First-principles data

formula, symmetry, method, relative energy vs. the Fd-3m polymorph [meV/atom]
tetragonal Mg₂SiO₄, "I-42d, no. 122", AM05, -7.27